{"compound": "bare RuAl(110)", "system": "surface Ru atom (bonded to 6 Al and 4 Ru, and to Br of the adsorbate; 0.1 Å above the adsorbate-free surface's top heavy atom; one of 4 alike) beside intact adsorbed TiBr4, coverage 1.00 per nm²", "method": "r2SCAN ΔSCF on r2SCAN+rVV10 geometries", "remark": "its lab check passed, but had no case like this; partly dissociated, with a bond stretched by over 18%; at best metastable, as a reacted form is lower", "Ru 3d5/2 BE shift from the substrate signal [eV]": -0.04, "Ru 3d5/2 XPS shift due to initial-state effects, measured from the substrate's own peak [eV]": 0.09, "relaxation contribution to the Ru 3d5/2 chemical shift with respect to the substrate peak [eV]": -0.13}